DFT results

When the reaction H2(g) + Cl* → H* + HCl(g) (exchange with a surface group; the two bonds swap partners) at a surface Si atom on otherwise H-saturated 3C-SiC(001)-2×1 slab (H on an adjacent Si, 1.52 nm² surface cell) is calculated with RPBE//r2SCAN+rVV10 (remark: not checked against measurements), the activation barrier from the adsorbed state is 2.17 eV, the apparent activation energy (TS relative to the separated reactants) is 2.18 eV and the Ea,rev (from adsorbed products) is 1.59 eV. We ran HSE06-D3(BJ) on the band of the bend of OH bonded to two Zr (mixed with the antisymmetric Zr-O stretch of OH bonded to two Zr; symmetric Zr-O stretch of OH bonded to two Zr; the 4th highest in wavenumber of 4 such; 5 modes per cell) on hydroxylated monoclinic ZrO2(001), with 7.5 bridging OH per nm² (1.1 nm² cell) (remark: such values missed their lab check in r2SCAN+rVV10; less sure, as it couples to atoms that were held) and found that its harmonic vibrational frequency (intensity-weighted average) is 510 cm^-1. We ran PBEsol on polar orthorhombic (Pca21) Hf0.5Zr0.5O2 with Ba on 3.12% of the cation sites and W on 3.12% of the cation sites (σ = 0, single SQS configuration, Hf15Zr15BaWO64) and found that its mean static dielectric constant at fixed strain is 26.5, its static dielectric constant along the long a axis at fixed strain is 23.0, its static dielectric constant along b at fixed strain is 29.5 and its static dielectric constant along the polar c axis at fixed strain is 27.0. When the antipolar Pbca phase of HfO2 with Ca and Mo substituted on 3.12% and 3.12% of the cation sites, respectively (σ = 0, single SQS configuration, Hf30CaMoO64) is calculated with HSE06 on r2SCAN+rVV10 geometries (remark: not checked against measurements), the relative energy with respect to the ferroelectric Pca2_1 phase is -12.4 meV per formula unit. We ran ωB97M-V/SMD//B3LYP-D4 with no outer waters on the aqueous conversion of [Ta(C5H8NO4)(OH)4(H2O)] (octahedral, singlet, ligand bound by 1 carboxyl O, protonated at amine N) to [Ta(C5H7NO4)(OH)3] (octahedral, singlet, ligand bound by 1 amine N and 2 carboxyl O) (balanced by liquid water; ligand, in any protonation state: L-glutamate) (remark: not checked against measurements) and found that its standard-state Gibbs free energy change (25 °C) is -28.9 kJ mol⁻¹. We ran DD-PBE0 on HSE06 geometries on the point defect Mo_Ge in alpha-Ge (at the measured lattice, charge 0, spin 1, about Td symmetry, nucleus: Mo with 4 Ge at 2.48 to 2.49 Å, part of the defect and with the most spin) (remark: transition-metal guests' couplings missed their lab check; the orbital term is left out, and may be large) and found that its isotropic ⁹⁵Mo hyperfine coupling a is 28.3 MHz and its anisotropic ⁹⁵Mo hyperfine constant b (A∥ = a + 2b) is 0.00 MHz. We ran r2SCAN+rVV10 on an orthorhombic (Pca2_1) HfO2(001) ferroelectric capacitor with Mo(110) electrodes at zero bias (8 cation planes thick, bcc Mo strained to fit the film, abrupt single-domain model, polarization counted from cubic fluorite, with 1 O removed for each outermost cation at its top interface, polarized toward the top interface, at the interface that the polarization points toward) (remark: not checked against measurements; the film reconstructed here) and found that its height of the first electrode layer above the film's outermost cations is 2.38 Å, its first-layer buckling of the electrode is 0.28 Å and its area-normalized Bader charge of the adjacent half-electrode is -4.75 e/nm². When the point defect W_Al in ordered AlSb0.125As0.875 (F-43m, no. 216) (ordered-alloy host, Wyckoff position 16e, coordinated by 3 As and 1 Sb (mean bond length 2.49 Å)) is calculated with HSE06, the free-to-bound emission linewidth at room temperature (hole capture in charge state 0) is 0.25 eV. When the band of the antisymmetric C-H stretch of CH3 bonded to Al (2 modes per cell) at the reacting site before the step Cl* + AlMe2* → AlMe2Cl (earlier: AlMe2Cl monomer dissociates at its bond to Cl) on bare Ir(111) (1.0 nm² cell) is calculated with rev-vdW-DF2 (remark: such values missed their lab check in r2SCAN+rVV10), the harmonic vibrational frequency (intensity-weighted average) is 3016 cm^-1. When MgZnO2 (Pmc21) with Al on 3.12% of the Zn sites (6.6×10²⁰ cm⁻³) (ordered alloy, periodic array of neutral dopants, at the undoped r2SCAN lattice, no spin-orbit coupling) is calculated with LAK on r2SCAN geometries (remark: not checked against measurements), the ΔE on doping of the lowest split VBM level is -0.065 eV, the VBM spectral weight (lowest split component) is 30 %, the doping-induced shift of the second-lowest sublevel of the split valence band edge is 0.038 eV and the spectral weight carried by the second-lowest component of the split valence band maximum is 58 %. When Ga on Al's site next to interstitial Cu in alpha-Al2O3 (R-3c) (charge +2, spin 1/2, about C1 symmetry, nucleus: Al with 6 O at 1.81 to 2.00 Å and 1 Cu at 2.24 Å, 2.24 Å from the atom with the most spin) is calculated with HSE06 (remark: the isotropic part lacks core polarization), the isotropic hyperfine parameter a for ²⁷Al is -6.11 MHz and the ²⁷Al anisotropic hyperfine constant b (A∥ = a + 2b) is 0.92 MHz. When the point defect Cu_Si in hafnon (HfSiO4) is calculated with HSE06, the r_min(Cu–O), charge state q = -2 is 1.84 Å, the displacement of Cu from the lattice site in charge state -2 is 0.04 Å, the r_min(Cu–O), charge state q = -3 is 1.88 Å and the displacement of Cu from the lattice site in charge state -3 is 0.06 Å. We ran r2SCAN+rVV10 on Mg_2 on Mo(110)-(2×1)-O (0.5 ML, threefold hollow sites) (most stable isomer identified, with any surface reaction) (remark: this method missed its lab check; it reacts with the surface, and a lower structure may well be missing) and found that its cluster binding energy per atom vs. separated adatoms on the surface (positive = bound) is 0.09 eV, its formation energy per atom relative to the bulk metal is -0.48 eV and its average binding energy per atom of the supported cluster, free-atom reference (positive = bound) is 2.30 eV. When inward C diffusion at the FM Co(0001) surface (2.1 C atoms/nm², from the lowest-energy site within 2.15 Å below the surface to the lowest-energy site at a depth of 2.15–4.3 Å) is calculated with rev-vdW-DF2 (remark: this method missed its lab check; a lower route may have been missed), the zero-point-exclusive overall barrier height is 1.81 eV, the ΔZPE‡ is -0.02 eV and the attempt frequency at 300 °C is 8e+12 s⁻¹. When a wurtzite Al0.67Sc0.33N(0001) film sandwiched between two Mo(110) electrodes under short-circuit boundary conditions (8 cation planes thick, ordered alloy with zigzag chains of the rarer cation, bcc Mo strained to fit the film, single domain, with Mg in place of all the outermost cations at its top interface, polarized toward the top interface, at the interface that the polarization points toward) is calculated with r2SCAN+rVV10 (remark: not checked against measurements; an interface reacted; the film reconstructed here), the N(film)–Mo(electrode) contacts per unit interface area is 14.5 per nm², the minimum d(N–Mo) across the interface (film N, electrode Mo) is 2.04 Å, the mean contact distance between the film's nitrogen and the electrode's molybdenum atoms is 2.16 Å, the Mg(film)–Mo(electrode) contacts per unit interface area is 33.8 per nm², the minimum d(Mg–Mo) across the interface (film Mg, electrode Mo) is 2.71 Å and the mean contact distance between the film's magnesium and the electrode's molybdenum atoms is 3.18 Å. We ran RPBE on r2SCAN geometries on Li_Ni substitutional defect in amorphous Ni50Zr50 (unweighted average over sites) (remark: not checked against measurements; a learned potential made the glass; only 2 sites gave a value) and found that its E_f of the substitutional defect relative to bulk Li and bulk Ni is 1.72 eV. When an In atom (bonded to 5 O and 1 H; to 6 O without the defect; 1.96 Å from the defect) at an O vacancy with one H 3.3 Å away (charge -1; as H on metal; the missing O was bonded to 3 In; the metals nearest to the vacant site are In at 1.4 Å, In at 1.9 Å, In at 2.3 Å, In at 3.1 Å and In at 3.8 Å) in amorphous In2O3 (a-In2O3) is calculated with r2SCAN (remark: such values missed their lab check, which had only other elements; a learned potential made the glass; metals trap two of the electrons, and in HSE06 such forms are almost never as stable as charge +1), the ¹¹⁵In quadrupolar coupling constant C_Q is 293 MHz and the asymmetry parameter of the nuclear quadrupole interaction is 0.38. When a carbon vacancy close to the interface between a SiO2 overlayer and 4H-SiC(1-100) (1.2 Å past interface 2 into 4H-SiC, position bonded to 4 silicon atoms) is calculated with HISS (remark: one site in one model; shallow levels aren't counted; the carrier is trapped on other atoms nearby; involves a charge that breaks a bond of the interface's own), the equilibrium defect charge at EF − EV = 0, referenced to the 4H-SiC valence band is 2 e and the defect charge state with the Fermi level at the conduction band edge of 4H-SiC is -2 e. When the point defect Ag_Al in wurtzite AlN (charge 0, spin 1, about C1 symmetry, nucleus: Al with 4 N at 1.87 to 1.89 Å, 1.87 Å from the atom with the most spin, the higher in axial coupling's size of 2 such) is calculated with DD-PBE0 on HSE06 geometries, the ²⁷Al quadrupolar coupling constant is -2.75 MHz and the Voronoi spin population of the atom is 0.002 electrons. When the aqueous HO2⁻ etch step that breaks the Si-O bond of the SiO2 model cluster Si(OSiH3)3-OH but not the etchant's O-O bond (extra explicit waters: 3, etchant: 1 M, mechanism: associative) is calculated with PBE0-D3(BJ)/SMD//B3LYP-D4 (remark: this method missed its lab check), the log10 of the Eyring rate constant per bond (s⁻¹) at 25 °C and 1 M etchant is -0.5. We ran HSE06 + transition-state theory with r2SCAN prefactors on H interstitial in amorphous In-Ga-O (In:Ga = 1:2) (independent structural model 1 with 180 atoms) (remark: a learned potential made the glass; the activation energy is too high, to judge by measurements) and found that its Arrhenius activation energy of the defect diffusivity (q = +1, 100–400 °C) is 1.28 eV and its log D0 (base 10, D0 in cm²/s) from the Arrhenius relation D = D0 exp(-Ea/kT), q = +1, 100 to 400 °C is -1.8. We ran ωB97X-D3(BJ) on vapor-phase HBr addition to MoOCl4 producing Mo(OH)BrCl4 and found that its Hirshfeld charge at the Mo center of the product is 0.76 e. When an SnS-type monolayer of SnS (at +2% strain along the armchair axis with the other axis held, in a form that is relaxed from a start with the two planes slid opposite ways, and the metals close together between the chalcogens, on the polar form's lattice) is calculated with r2SCAN (remark: not checked against measurements), the energy referenced to the polar state is 276.16 meV per 4-atom cell. When the aqueous species Cd(C2H3N3)2(H2O)4²⁺ (octahedral, singlet, ligand bound by 2 ring N, protonated at ring N ×2; ligand, in any protonation state: 1,2,4-triazole) is calculated with B3LYP-D4/C-PCM with 12 explicit outer waters, the mean Cd–N_ring bond distance is 2.313 Å, the average Cd–OH₂ bond length is 2.378 Å, the number of hydrogen bonds accepted from the solute by outer-shell water molecules is 9 and the total number of HBs accepted from the outer solvating waters is 5. We ran r2SCAN on r2SCAN+rVV10 geometries on intact adsorbed ZnEt2 on bare β-Si3N4 (10-10) surface (surface coverage 0.76 nm⁻²) (remark: at best metastable, as a reacted form is lower) and found that its vacuum-level shift upon adsorption (vs. the adsorbate-free surface) is -0.05 eV. When an F atom (bonded to C, and to Hf of the surface; F-C 1.48 Å, F-surface Hf 2.35 Å) of intact adsorbed hexafluorobutadiene on bare monoclinic HfO2(001) (coverage 0.95 per nm²) is calculated with r2SCAN+rVV10 (remark: the surface is metastable, as it has a lower form; at best metastable, as a reacted form is lower; a bond of the surface opens), the height above the topmost non-hydrogen atom of the adsorbate-free surface is 0.8 Å. When Cd-doped 4H-SiC (P6₃mc, 3.0×10²¹ cm⁻³, 6.25% of C sites substituted) (periodic array of neutral dopants, site beside 4 Si (hexagonal), at the undoped r2SCAN lattice, a competing form, moved to the site beside 4 Si (quasi-cubic), site symmetry 3m) is calculated with r2SCAN (remark: not checked against measurements), the excess energy over the preferred structure with the dopant on a site of 3m symmetry is 0.18 eV, the mean NN distance dNN of Cd is 2.322 Å, the minimum nearest-neighbor bond length d_min of Cd is 2.246 Å, the longest bond distance from Cd to its first coordination shell is 2.348 Å and the shift of Cd away from its nominal lattice site is 0.01 Å. We ran r2SCAN+rVV10 on the band of the torsion of CH3 bonded to N (mixed with the In-N stretch of N bonded to two C and In; skeletal bend at N bonded to two C and In; one mode per cell) at the reacting site after the step SiMe3(NMe2) → SiMe3* + NMe2* on bare InAs(110) (1.6 nm² cell) (remark: the product may have lower forms) and found that its harmonic frequency is 308 cm^-1 and its harmonic wavenumber after deuteration (H → D) is 271 cm^-1. We ran ωB97M-V//ωB97X-D3(BJ) on the gas-phase dissociative ionization e⁻ + W(CO)4(PMe3) → W(CO)3(PMe3)⁺ + CO + 2 e⁻ (remark: not checked against measurements; far from the other functionals) and found that its thermochemical onset at 0 K is 8.70 eV. We ran ωB97M-V/SMD//B3LYP-D4 on Si–Si bond breaking by HF attack on Si(OH)3-SiH2F in water (cluster model for Si) (extra explicit waters: 3, etchant: 1 M, mechanism: associative) (remark: this method missed its lab check) and found that its electronic energy of the entrance-channel complex relative to the separated-reactant asymptote is -34.1 kJ mol⁻¹, its TS1 electronic energy relative to infinitely separated reactants (Si-F bond forming, 2 H transfers) is -15.4 kJ mol⁻¹, its first-intermediate (adduct) electronic energy relative to the free reactants is -42.8 kJ mol⁻¹, its relative electronic energy of TS2 (Si–Si scission, separated reactants = 0) is 6.0 kJ mol⁻¹, its electronic energy of the second intermediate (bond cleaved, new group on the central atom) relative to the separated reactants is -7.6 kJ mol⁻¹ and its E_rel of TS3 (3 H transfers, electronic energy, zero at isolated reactants) is -0.8 kJ mol⁻¹. We ran r2SCAN-D4/SMD//B3LYP-D4 on HF2⁻ attack on a SiH2(GeH3)-GeH3 cluster representing SiGe with Si–Ge bond rupture in aqueous medium (4 additional explicit waters, etchant concentration 1 mol/L, associative mechanism, alternative to the lowest-energy path located) (remark: this method missed its lab check; rough, as a constrained structure stands in for a saddle; ωB97M-V's barriers for Ge and SiGe are far above those from measured etch rates) and found that its ΔG‡(25 °C, largest rise from reactants or any earlier minimum) is 86.2 kJ mol⁻¹. We ran HSE06 ΔSCF on an O atom (bonded to 2 Si at 1.63 to 1.66 Å with an angle of 142°; 3.4 Å from the defect's centre; 1.0 Å into the amorphous SiO2 from the Si0.5Ge0.5/SiO2 interface at the channel's upper face) at a Si dangling bond (backed by two Si and one Ge) (charge 0; spin moment 1 μB; 0.6 Å into the Si0.5Ge0.5 from the Si0.5Ge0.5/SiO2 interface at the channel's upper face) in a stack of HfO2/SiO2 on (001) Si0.5Ge0.5 coherently strained to silicon (remark: atoms' shifts narrowly missed their lab check; one small model of the interface; the alloy is an ordered stand-in; the mean of any spin-split line) and found that its O 1s XPS chemical shift from the mean line inside the amorphous SiO2 on the top face of the channel in the defect-free stack is -0.75 eV.